First-principles data

1. O9Sn3W2 (space group P-1, #2), element: O: HSE06, with a core hole and no reference mean O 1s binding energy with a core hole in HSE06 528.62 eV